Task: estimate the r²SCAN result for volume diffusion of Ag in fcc Au (remark: this method missed its lab check).
Answer: migration energy of the substitutional silver–gold vacancy complex 0.56 eV